compound  space group  case  theory  remark  work function [eV]
Ba1 Ga2 Si2 Sr2  -  (010) thin film, around 12 Å in thickness, indices relative to the ordered structure's axes  HSE06  -  3.36
ordered Ba<sub>0.5</sub>Sr<sub>0.5</sub>Au<sub>2</sub>  -  (100) thin film, approximately 7 Å in thickness, {11-20}-oriented with respect to the parent hexagonal axes  PBEsol  -  3.34
S6 Ta1 W2  No. 8  2D sheet, 1 layer thick  rVV10  -  5.81
La2PdCuO6  -  (11-20) film, about 8 Å thick, with S for the outermost O  r²SCAN  doubtful: a missing or small moment may come from starting with too little spin, or none  6.68
YZn2Ga2  I4/mmm  (100) surface, 6.1 Å film  HSE06  -  4.29
Ir1 Ru5 Ti6(001) slab  No. 71  6.5 Å thick film  PBEsol  -  4.65
Ga2 In1 Sn1(100) slab  No. 129  9.8 Å thick film  HSE06  -  3.87
Hf2 In1 Mo1(110) slab  No. 123  9.7 Å thick film  PBEsol  -  4.54